| crystal | symmetry | system | functional | remark | defect formation energy [eV] |
|---|---|---|---|---|---|
| In4P2AsSb | P3m1 | neutral In vacancy (next to 3 P and 1 Sb), 32-atom cell, from the pure elements | PBEsol | doubtful | 2.92 |
| tetragonal Ca2 In8 Rh1 | P4/mmm, No. 123 | neutral antisite Rh on the In sublattice (site 3 of 3), 33-atom simulation cell, with respect to the elemental phases | r²SCAN+SOC | doubtful: it includes the strain energy of another functional's geometry | 0.74 |
| rhombohedral Ga1 In4 N5 | R3m, No. 160 | neutral N vacancy defect (site 1 of 5), 30-atom simulation cell, with respect to the elemental phases | r²SCAN+D3(BJ) | - | 1.83 |
| monoclinic Au6 La1 | C2/c, No. 15 | neutral Au vacancy defect (site 1 of 3), supercell of 28 atoms, under gold-rich conditions | PBEsol | - | 0.89 |
| rhombohedral Cu4 Ga1 P10 | R3m, No. 160 | neutral P vacancy defect (site 2 of 4), 30-atom simulation cell, with respect to the elemental phases | MS-PBEl | doubtful: it includes the strain energy of another functional's geometry | 1.25 |
| tetragonal Bi1 Pd6 Ti1 | P4/mmm, No. 123 | neutral Bi vacancy defect, 32-atom simulation cell, with respect to the elemental phases | HSE06 | doubtful: it includes the strain energy of another functional's geometry | 1.68 |
| tetragonal Sn1 V3 | P4/mmm, No. 123 | neutral Sn vacancy defect, supercell of 32 atoms, under vanadium-rich conditions | HSE06 | doubtful: it includes the strain energy of another functional's geometry | 3.13 |
| tetragonal Pd5 Si2 Y2 | P4/mmm, No. 123 | neutral Si vacancy defect, 36-atom simulation cell, with respect to the elemental phases | r²SCAN+SOC | - | 2.35 |
| cubic Ni7 Ta1 | Fm-3m, No. 225 | neutral Ni vacancy defect (next to 12 Ni), supercell of 32 atoms, under tantalum-rich conditions | r2SCAN | - | 1.45 |
| AuNbS3 | Cmcm | neutral H interstitial, 30-atom cell, from the pure elements | HSE06 | doubtful: it includes the strain energy of another functional's geometry | 0.87 |
| tetragonal Ba2 Ge1 In4 Sn3 | P-4m2, No. 115 | neutral antisite In on the Sn sublattice (5-fold site), 30-atom simulation cell, with respect to the elemental phases | HSE06 | doubtful: it includes the strain energy of another functional's geometry | -0.12 |
| Zr3TiMoC5 | Cm | neutral C vacancy (site 2 of 5), 30-atom cell, from the pure elements | r2SCAN | - | 1.09 |
| MgPd9Cu2 | P4/mmm | neutral Cu vacancy, 48-atom cell, from the pure elements | r2SCAN | - | 1.44 |
| orthorhombic Hf1 Sn1 Zr1 | Pnma, No. 62 | neutral Sn vacancy defect, 24-atom simulation cell, with respect to the elemental phases | HSE06 | doubtful: it includes the strain energy of another functional's geometry | 3.89 |
| Sr2Au3Ga6 | P31m | neutral Au interstitial, 33-atom cell, from the pure elements | LDA | doubtful: it includes the strain energy of another functional's geometry | 0.23 |
| Mg14NiSn | Amm2 | neutral Mg vacancy (site 4 of 7), 32-atom cell, from the pure elements | LAK | doubtful: it includes the strain energy of another functional's geometry | 1.00 |
| Sc4PS4 | I4/m | neutral S vacancy, 36-atom cell, from the pure elements | HSE06 | doubtful: it includes the strain energy of another functional's geometry | 4.50 |
| Co9Se8 | I4/mmm | neutral Se vacancy (4-fold site), 34-atom cell, Se-rich | PBEsol | - | 4.29 |
| orthorhombic Ag1 Ru1 Sn4 | Fmmm, No. 69 | neutral antisite Ag on the Sn sublattice (site 1 of 2), 24-atom simulation cell, with respect to the elemental phases | r2SCAN | - | 0.78 |
| trigonal Al2 Ca1 Mg1 Zn2 | P-3m1, No. 164 | neutral antisite Ca on the Mg sublattice, 36-atom simulation cell, with respect to the elemental phases | PET-OMAD-S (machine-learned potential) | - | -0.20 |
| tetragonal Al2 Ga1 In1 P4 | P-4m2, No. 115 | neutral Al vacancy defect (site 2 of 3), 32-atom simulation cell, with respect to the elemental phases | HSE06 | doubtful: it includes the strain energy of another functional's geometry | 4.33 |
| tetragonal Au4 Si3 Sr2 Zn1 | P-4m2, No. 115 | neutral antisite Si on the Au sublattice (site 1 of 3), 30-atom simulation cell, with respect to the elemental phases | PET-OMat-S (machine-learned potential) | - | 0.57 |
| Ca2PbI6 | P-31m | neutral Ca vacancy, 27-atom cell, from the pure elements | rVV10 | - | 6.40 |
| tetragonal Ag1 I2 Tl1 | I4/mcm, No. 140 | neutral Tl vacancy defect, 32-atom simulation cell, with respect to the elemental phases | PBEsol | - | 1.47 |
| trigonal Ga3 Mg3 Pd1 Pt2 | P31m, No. 157 | neutral Ga vacancy defect, 27-atom simulation cell, with respect to the elemental phases | rVV10 | doubtful: it includes the strain energy of another functional's geometry | 1.03 |
| Hf3ZrO8 | Pmm2 | neutral O vacancy (site 3 of 6), 24-atom cell, from the pure elements | SevenNet-0+D3(BJ) (machine-learned potential) | - | 6.69 |
| orthorhombic Mo1 Nb1 S8 W2 | Imm2, No. 44 | neutral S vacancy defect (site 2 of 4), 24-atom simulation cell, with respect to the elemental phases | MACE-MPA-0 (machine-learned potential) | doubtful: it includes the strain energy of another functional's geometry | 2.26 |
| orthorhombic Cd1 K2 Sn1 | Cmcm, No. 63 | neutral Sn vacancy defect, 32-atom simulation cell, with respect to the elemental phases | r2SCAN | doubtful | 1.77 |
| triclinic Hf2 Nb1 O8 Ti1 | P1, No. 1 | neutral O vacancy defect (site 4 of 4), 36-atom simulation cell, with respect to the elemental phases | r2SCAN | doubtful: it includes the strain energy of another functional's geometry | 6.21 |
| Ti2ZnSb3 | P-4m2 | neutral Zn-on-Sb antisite (5-fold site), 24-atom cell, from the pure elements | HSE06 | doubtful: it includes the strain energy of another functional's geometry | 1.65 |
| trigonal C4 Hf2 Nb3 Ti3 | P3m1, No. 156 | neutral Hf vacancy defect (next to 6 Hf, 3 Nb and 3 Ti), 48-atom simulation cell, with respect to the elemental phases | PBEsol | - | 2.44 |
| orthorhombic As2 Ga7 P1 Sb4 | Imm2, No. 44 | neutral antisite P on the As sublattice (site 1 of 2), 28-atom simulation cell, with respect to the elemental phases | r2SCAN | - | 0.04 |